Computed values

compound; symmetry; case; method; remark; compression modulus [GPa]; lab value
cubic CHf4N3; Pm-3m; at 7.5 GPa; r2SCAN meta-GGA; -; 305; -
hexagonal titanium disulphide (TiS2); P63/mmc; -; PBE+D3(BJ); -; 50; TiS2 (P-3m1): bulk modulus = 45.9 GPa
cubic CaNa3Se4Y; P-43m; -; PET-OMat-S (machine-learned potential); -; 34; -
zinc-blende tin monocarbide; F-43m; -; optB88-vdW; -; 112; -
MnCoB2; I-4m2; -; PET-OMat-S (machine-learned potential); -; 280; -
tetragonal ordered Na0.8Li0.2Br; I4/mmm; -; DFT (PBE); -; 20; -
Nb2Mo4IrPt; Pm; -; PET-OMAD-S (machine-learned potential); -; 249; -
trigonal Gd3LaS6; P3m1; -; MACE-MPA-0 (machine-learned potential); -; 65; -
rhombohedral magnesium hafnate (MgHfO3); R-3; -; MACE-MPA-0 (machine-learned potential); -; 143; -
rhombohedral CaFe4O8Zn; R3m; -; SevenNet-0 (machine-learned potential); -; 134; -
MnFe2CoPd2; P2/m; -; PET-OMat-S (machine-learned potential); -; 158; -
trigonal AlIn2P3; P3m1; -; DFT (PBEsol); -; 72; -
hexagonal C5HfW4; P-6m2; -; MACE-MPA-0 (machine-learned potential); -; 406; -
bct elemental tin; I4/mmm; -; DFT-LDA; -; 55; bulk modulus = 56.65 GPa (body-centered tetragonal, high-pressure phase, extrapolated to zero pressure, diamond anvil XRD)
orthorhombic Ba2O9SrTi3; Pmm2; -; rigid-ion Morse (force field); doubtful; 165; -
cubic elemental silicon (Si); Pm-3m; -; PET-OMAD-S (machine-learned potential); -; 99; Si (diamond, Fd-3m): bulk modulus = 99 GPa